Calculated properties

At the GW (G0W0@LDA) level, zinc-blende GaP (space group F-43m) shows a computed band gap of 2.30 eV. Experiment gives it a band gap of 2.26 eV (approximate).
According to PBEsol, ScCu2InO4 (space group No. 12) has a computed band gap of 1.22 eV.
According to HSE06@PBE, KSrZrNbO6 (space group P4/nmm) (+1.5% biaxial strain in the (001) plane) has a computed band gap of 2.97 eV.
At the mBJ level, Na2ZnSnO4 (space group No. 2) shows a computed band gap of 3.83 eV.
At the HSE06@PBE level, YLuO3 (space group No. 156) (+3% biaxial strain parallel to (0001)) shows a computed band gap of 5.68 eV.
According to LDA+SOC, sodium tetraiodoindate (space group No. 156) has a computed band gap of 0.00 eV.
According to optB86b-vdW, vanadium diarsenide (space group No. 180) (using the VSi2 cell parameters) has a computed band gap of 0.00 eV.
According to LDA, GaAlN2 (space group No. 156) has a computed band gap of 3.15 eV.
According to HSE06, ScSbSeTe2 (space group No. 11) has a computed band gap of 1.36 eV.
According to PBE, lead sulfite (space group No. 11) (under uniaxial strain of +1% in the [001] direction) has a computed band gap of 3.33 eV.
At the LDA (VWN) level, wurtzite ZnSe (space group P63mc) shows a computed band gap of 1.10 eV. When it is measured, the band gap is 2.8 eV (wurtzite).
According to PBE, Ti7Cu3Al4 (space group No. 99) (-2% biaxial strain parallel to (001)) has a computed band gap of 0.00 eV.
At the HSE06@PBE level, Mg2GeSiN4 (space group Pc) (+1.5% uniaxial strain along [001]) shows a computed band gap of 4.50 eV.
At the GW (G0W0@PBE) level, Sc2Ge2S5 (space group No. 164) shows a computed band gap of 1.26 eV.
At the HSEsol level, a nanosheet of Hf2TiSnS8 shows a computed band gap of 1.39 eV.
According to PBEsol, Hg6ZnSeTe6 (space group R3m) (+2% uniaxial strain along [0001], other dimensions held) has a computed band gap of 0.00 eV.